DFT results

| Compound | Space group | Method | High-frequency dielectric constant ε_∞ (r2SCAN) |
|---|---|---|---|
| NaAg3Ge2O6 | #182 | r2SCAN meta-GGA | 5.40 |
| LiLuO2 | I41/amd | r2SCAN meta-GGA | 3.65 |
| orthorhombic perovskite YScO3 | - | r2SCAN meta-GGA | 4.35 |
| ordered CaMg0.5Cd0.5S2 | #123 | r2SCAN meta-GGA | 5.70 |
| Al6AsP5 | #8 | r2SCAN meta-GGA | 7.47 |
| MnHfO4(AsO4) | #11 | r2SCAN meta-GGA | 3.26 |
| MgZnAl2GeTe3 | #7 | r2SCAN meta-GGA | 8.24 |
| SrAl2O4 | C2 | r2SCAN meta-GGA | 2.75 |